Calculated properties

Within HSE06, Co4ZrNbGe4 in Cmmm is found to have a ΔHf of -0.17 eV/atom. Ga4 Rh1 in P-42_1c, no. 114 was studied in rSCAN, where its calculated Eg equals 0.00 eV. A neutral cadmium antisite on the tellurium site (site 3 of 3) in Cd1 Hg1 S1 Te1 in P3m1, no. 156 (36-atom cell, from the pure elements) was studied in PBEsol, where its E_f equals 2.21 eV. Within r2SCAN, neutral interstitial hydrogen in Ba1 La2 Pt1 in R-3m, no. 166 (28-atom cell, from the pure elements) is found to have an E_f of -0.95 eV.